Calculated properties

We ran PBEsol at r²SCAN's lattice on an Al–Si defect pair (Al_{Y}–Si_{Y}) in bixbyite yttrium oxide (charge +1, C1 symmetry, local vibrational mode: the 2nd highest of 5, mainly a stretch of O-Si) (remark: its lab check passed, but had no case like this) and found that its ν_harm is 752 cm⁻¹.
We ran r²SCAN with semicore states on an O atom (bonded to 1 In and 2 Ga at 1.81 to 2.21 Å) in a-In-Ga-O (cation ratio In:Ga = 1:2) (defect-free, melt-quenched sample 3) (remark: such values missed their lab check; a learned potential made the glass) and found that its C_Q(¹⁷O) is -4.71 MHz.